According to r2SCAN molecular dynamics, the B recoil in boron nitride (hexagonal BN structure, bonded to 3 N, 192-atom cell at 0 K, at r2SCAN+rVV10's lattice, kicked along [1 -0.49 -0.51 -0.02], 31° from pointing at a bonded neighbour, on a line that passes 0.1 Å from the B atom 2.5 Å ahead, one trajectory after a recoil of 67.5 eV) has a potential energy increase ΔU with respect to the ideal lattice after 22.55 fs of 47.54 eV, a potential energy increase ΔU with respect to the ideal lattice after 33.96 fs of 44.21 eV, a potential energy increase ΔU with respect to the ideal lattice after 50.72 fs of 40.42 eV, a potential energy increase ΔU with respect to the ideal lattice after 76.82 fs of 34.57 eV, a potential energy increase ΔU with respect to the ideal lattice after 115.81 fs of 31.10 eV and a potential energy increase ΔU with respect to the ideal lattice after 171.32 fs of 27.24 eV. At the HSE06 on r2SCAN geometries level, the In recoil in InGaAs2 (CuAu-ordered zinc blende structure, bonded to 4 As, 144-atom cell at 0 K, kicked along [-0.52 -0.3 1], 24° from pointing at a bonded neighbour, on a line that passes 1.1 Å from the As atom 2.4 Å ahead, one trajectory after a recoil of 17.2 eV) (remark: not checked against measurements) shows a trajectory's peak potential energy above that of the defect-free crystal of 14.21 eV.